tetragonal (P42/nmc) Hf0.5Zr0.5O2 co-doped with 6.25 at.% Ga and 6.25 at.% P (cation basis), fully relaxed, single Hf14Zr14Ga2P2O64 SQS | r2SCAN+rVV10 (remark: not checked against measurements; the tetragonal cell is distorted, and is tetragonal only on average) | tr(ε∞)/3: 4.71